Calculated properties

OH-terminated amorphous HfO₂ (6.7 OH nm⁻²), dimethylbis(methylcyclopentadienyl)hafnium adsorbed on a full inhibitor layer of acetylacetone (enol) (bound by Hacac + OH* → C5H7O2* + H2O; 3.3 per nm²), in-plane cell area 1.19 nm², pressure of the gas 10 Pa by transition-state theory on rev-vdW-DF2//r2SCAN+rVV10 (remark: not checked against measurements; one patch of a glass that a learned potential made; with estimated vibrations) → log10 of the equilibrium fractional coverage by the intact molecule, ignoring reactions (250 °C) -9.2
bare W(110), bis(acetylacetonato)dioxomolybdenum adsorbed on a full inhibitor layer of bis(dimethylamino)dimethylsilane (bound by SiMe2(NMe2)2 → SiC4H12N* + C2H6N*; 1.3 per nm²), less one molecule per cell,, 1.48 nm² cell, gas at 10 Pa by transition-state theory on r2SCAN+rVV10 (remark: not checked against measurements; with estimated vibrations) → log10 of the equilibrium fractional coverage by the intact molecule, ignoring reactions (250 °C) 0.0